Calculated properties

| Formula | System | Functional | Remark | Result |
|---|---|---|---|---|
| interphase boundary between the (110) faces of bcc molybdenum and CsCl-structure NiAl | listed from the bottom up, matched at 6:4 surface cells, strained by up to 2.5%, each crystal's close-packed rows turned from the last one's by 16° | r²SCAN | an idealized interface | bottom Mo net Bader charge per unit interface area -0.6 e/nm²; areal net Bader charge of the upper NiAl 0.6 e/nm² |
| bcc Mo(110) / Ti-terminated C49 TiSi2(010) junction | listed from the bottom up, matched at 9:5 surface cells, strained by up to 1.5%, close-packed rows parallel | r²SCAN | an idealized interface | bottom Mo net Bader charge per unit interface area -0.5 e/nm²; areal net Bader charge of the upper TiSi2 0.5 e/nm² |
| bcc Mo(110) / 3 atomic planes of Ta-terminated rock-salt TaN(111) / hcp Ru(0001) junction | listed from the bottom up, matched at 10:9:12 surface cells, strained by up to 2.5%, each crystal's close-packed rows turned from the last one's by 0° then 29° | r²SCAN | an idealized interface | bottom Mo net Bader charge per unit interface area -2.0 e/nm²; net Bader charge per unit area of the TaN 7.7 e/nm²; net charge per unit area of the top Ru from Bader analysis -5.7 e/nm² |
| contact between the (110) face of body-centered cubic molybdenum and the (001) face of RhSi in the B20 structure | listed from the bottom up, matched at 6:2 surface cells, strained by up to 2.5%, each crystal's close-packed rows turned from the last one's by 13° | r²SCAN | an idealized interface | bottom Mo net Bader charge per unit interface area 3.0 e/nm²; areal net Bader charge of the upper RhSi -3.0 e/nm² |
| the bcc Mo(110) / about 4 Å of melt-quenched MoO2 / bcc Mo(110) junction | the lowest in energy of 3 small samples, listed from the bottom up, close-packed rows parallel | r²SCAN | a learned potential made the glass; the film has reacted with the leads | bottom Mo net Bader charge per unit interface area 2.9 e/nm²; net Bader charge per unit area of the MoO2 -12.4 e/nm²; net charge per unit area of the top Mo from Bader analysis 9.6 e/nm² |